First-principles data

We ran PBE on CoNi3Si8 (Cmmm) and found that its N(E) within ~0.4 eV of E<sub>F</sub> is 0.213 states/eV per atom.

We ran LDA on Mo<sub>3</sub>Ru<sub>3</sub>Al<sub>5</sub> (Cm, #8) (+2.4% biaxial strain in the (001) plane, other dimensions held) and found that its N(E) within ~0.4 eV of E<sub>F</sub> is 0.753 states/eV per atom, its energy difference ΔE with respect to the unstrained lattice is 19.34 meV/atom and its mean in-plane stress (negative in compression) is 8.255 GPa.

We ran PBE+D4 on Sr4Bi3 (I-43d) (+3.6% shear strain between [110] and [001]) (remark: doubtful) and found that its N(E) within ~0.4 eV of E<sub>F</sub> is 0.547 states/eV per atom.

When VS2 (Pa-3) (+2% biaxial strain in the (001) plane) is calculated with revPBE (remark: doubtful), the N(E) within ~0.4 eV of E<sub>F</sub> is 0.932 states/eV per atom and the spin polarization near E<sub>F</sub> is 47.98 %.

We ran RPBE on TaSi<sub>5</sub>C<sub>6</sub> (P3m1, #156) and found that its N(E) within ~0.4 eV of E<sub>F</sub> is 0.178 states/eV per atom.

When WMoB4 (P-6m2) is calculated with TPSS, the N(E) within ~0.4 eV of E<sub>F</sub> is 0.272 states/eV per atom.

When HfTaN2 (Amm2) (+3% uniaxial strain along [001]) is calculated with PW91, the N(E) within ~0.4 eV of E<sub>F</sub> is 0.314 states/eV per atom.

When Be<sub>2</sub>Os (P6<sub>3</sub>/mmc, #194) (on the lattice of Be2Fe) is calculated with PW91, the N(E) within ~0.4 eV of E<sub>F</sub> is 0.423 states/eV per atom.

When Fe<sub>2</sub>PtPd<sub>3</sub>Ni<sub>6</sub> (Pmm2, #25) is calculated with PBE, the N(E) within ~0.4 eV of E<sub>F</sub> is 1.097 states/eV per atom, the spin polarization near E<sub>F</sub> is -57.38 % and the maximum local spin moment is 3.104 μ_B.

When Zr5CrN6 (Pmmm) is calculated with optB88-vdW, the N(E) within ~0.4 eV of E<sub>F</sub> is 0.340 states/eV per atom, the spin polarization near E<sub>F</sub> is 1.47 % and the maximum local spin moment is 2.518 μ_B.

We ran PBE on NbZr<sub>3</sub>O<sub>8</sub> (R-3m, #166) (at 7.5 GPa) (remark: doubtful) and found that its N(E) within ~0.4 eV of E<sub>F</sub> is 0.315 states/eV per atom.

When HfNb3Se8 (Cmmm) is calculated with LAK, the N(E) within ~0.4 eV of E<sub>F</sub> is 0.519 states/eV per atom.

We ran PBE on HfNb<sub>3</sub>N<sub>4</sub> (Pmm2, #25) and found that its N(E) within ~0.4 eV of E<sub>F</sub> is 0.322 states/eV per atom and its energy relative to the ordered Imm2 structure is 0.918 meV/atom.

We ran PBEsol on CaMg4Y (P-6m2) (+0.8% biaxial strain in the (0001) plane) and found that its N(E) within ~0.4 eV of E<sub>F</sub> is 0.841 states/eV per atom, its energy difference ΔE with respect to the unstrained lattice is 0.750 meV/atom and its mean in-plane stress (negative in compression) is 0.605 GPa.

When NbTi<sub>3</sub>O<sub>8</sub> (C2/m, #12) (+1.2% biaxial strain in the (100) plane) is calculated with PBEsol (remark: doubtful: the average over energy may be far from the value at the Fermi level itself, and can even change the other way), the N(E) within ~0.4 eV of E<sub>F</sub> is 0.362 states/eV per atom.

When Hf<sub>6</sub>CoNi<sub>3</sub>Si<sub>6</sub> (Cm, #8) (-1.5% biaxial strain in the (001) plane) is calculated with PW91, the N(E) within ~0.4 eV of E<sub>F</sub> is 0.541 states/eV per atom.

When Sn5SbAs6 (Cm) (-1% biaxial strain in the (100) plane) is calculated with vdW-DF-cx, the N(E) within ~0.4 eV of E<sub>F</sub> is 0.398 states/eV per atom.

When HfVTi<sub>2</sub>O<sub>8</sub> (Cmmm, #65) is calculated with PBE (remark: doubtful), the N(E) within ~0.4 eV of E<sub>F</sub> is 0.266 states/eV per atom and the spin polarization near E<sub>F</sub> is 96.06 %.

We ran PBE on platinum silicide (Pnma, #62) (on the lattice of TiSi) and found that its N(E) within ~0.4 eV of E<sub>F</sub> is 0.478 states/eV per atom.

When CuAu-I-type MnNi (at 6 GPa) is calculated with PBE (remark: doubtful: the run may have ended in a false, metastable or unconverged electronic or spin state), the N(E) within ~0.4 eV of E<sub>F</sub> is 0.915 states/eV per atom and the maximum local spin moment is 2.882 μ_B.

We ran r2SCAN on W<sub>3</sub>Mo<sub>5</sub>N<sub>8</sub> (P3m1, #156) (at 2 GPa) and found that its N(E) within ~0.4 eV of E<sub>F</sub> is 0.349 states/eV per atom.

We ran r2SCAN on Ta<sub>6</sub>NbC<sub>7</sub> (R-3m, #166) and found that its N(E) within ~0.4 eV of E<sub>F</sub> is 0.306 states/eV per atom.

When MgCo6Ge6 (P6/mmm) is calculated with LDA, the N(E) within ~0.4 eV of E<sub>F</sub> is 0.622 states/eV per atom.

When SbVSe<sub>2</sub>Te<sub>2</sub> (P2/m, #10) (-1% biaxial strain in the (100) plane) is calculated with PBEsol, the N(E) within ~0.4 eV of E<sub>F</sub> is 0.458 states/eV per atom, the maximum local spin moment is 1.057 μ_B and the mean in-plane stress (negative in compression) is -0.933 GPa.